## Cd$_{2}$Si$_{2}$AsP$_{3}$ [C2, no. 5]
DD-r²SCANH with spin-orbit coupling results
excess of the least direct gap over the band gap by DD-r2SCANH: 0.00 eV

## ZnHfN2 [P3m1]
DD-r²SCANH with spin-orbit coupling results
excess of the least direct gap over the band gap by DD-r2SCANH: 0.42 eV

## Ti3O3N2 [Cmcm]
DD-r²SCANH results
excess of the least direct gap over the band gap by DD-r2SCANH: 0.11 eV

## Cu3Ga3Te4Se2 [C2]
DD-r²SCANH with spin-orbit coupling results
excess of the least direct gap over the band gap by DD-r2SCANH: 0.00 eV